orthorhombic ZrNbTiGe2 (No. 65); r²SCAN; crystallographic density D_x: 7.215 g/cm3; average distance from each atom to its closest neighbor: 2.633 Å; a-axis length: 9.665 Å; unit cell dimension b: 9.787 Å; c: 3.672 Å; average distance from Zr to its 6 nearest neighbors: 2.771 Å
tetragonal Cs2SbOF5 (No. 107); OFR2; calculated maximum gap around the Fermi energy: 3.484 eV; calculated ε(lowest unoccupied) − ε(highest occupied): 3.484 eV